CuSnO2 (Imma) | PBE+D3(BJ) (remark: not the ground state) | DOS near EF (about ±0.2 eV): 0.398 states/eV per atom | spin polarization around the Fermi energy: 11.23 % | maximum atom-resolved spin moment: 0.417 μ_B
MnZnO2 (P3m1), +1.6% [1-100] uniaxial strain | TPSS (remark: not the ground state) | DOS near EF (about ±0.2 eV): 0.097 states/eV per atom | spin polarization around the Fermi energy: 77.16 % | maximum atom-resolved spin moment: 4.406 μ_B